Simulation summary

- monoclinic lithium yttrium bromide LiYBr4 (space group P2/m), uniaxially strained by +2% along [010]: PET-OMAD-S+D3(BJ) (machine-learned potential) volume 27 Å³ per atom
- cubic Ru-Cu compound RuCu (space group Pm-3m): PET-OMat-S (machine-learned potential) volume 13 Å³ per atom
- monoclinic vanadium oxide V2O5 (space group C2/c), using the Ta2O5 cell parameters: GLLB-SC electron effective mass 2.45 electron masses
- tetragonal scandium copper antimonide ScCu5Sb (space group P4/mmm): HSE06 formation energy 0.1 eV per atom
- rhombohedral hafnium indium gallium carbide Hf4InGaC2 (space group R-3m): HSE06 density of states within about 0.2 eV of the Fermi level 0.210 states/eV per atom
- trigonal Ti3STe5 (space group P3m1), (0001) biaxial strain, ε = +2%: BEEF-vdW calculated band gap 0.0 eV
- TlSe-type InGaSe2 (space group I4/mcm), at 1 GPa: PET-MAD-S 1.6 (machine-learned potential) volume 25 Å³ per atom
- monoclinic Hf-Cr compound Hf2Cr (space group C2/m): HSE06 formation energy 0.5 eV per atom
- LaZrNbO6 (space group P-31c): r2SCAN bulk modulus 140 GPa
- Ag12NiIn3 (space group P4/mmm), -1.2% uniaxial strain along [001]: r2SCAN density of states within about 0.4 eV of the Fermi level 0.346 states/eV per atom, energy relative to the unstrained cell 0.294 meV/atom, uniaxial stress, positive in tension -0.407 GPa
- Ag5FCl4 (space group I4/mmm), -1.2% biaxial strain in the (001) plane: PBEsol calculated band gap 0.1 eV
- trigonal scandium hafnium tantalum oxide ScHfTaO6 (space group P-31c), (0001) in-plane biaxial strain of -2.25%, no out-of-plane cell relaxation: PBEsol energy relative to the unstrained cell 21.40 meV/atom, mean in-plane stress, positive in tension -12.98 GPa